Simulation summary

HSE06 on r2SCAN geometries predicts that an O atom (bonded to 1 Ga and 2 Zn; 3.14 Å from the defect) at an O vacancy (charge 0; the missing O was bonded to 1 Ga and 3 Zn; nearest metals Zn at 1.6 Å, Zn at 1.6 Å, Zn at 1.9 Å, Ga at 2.2 Å and Ga at 3.2 Å) in amorphous Ga-Zn oxide (Ga:Zn = 1:1) (remark: such values missed their lab check; a learned potential made the glass) has a quadrupole coupling C_Q of ¹⁷O of 5.42 MHz.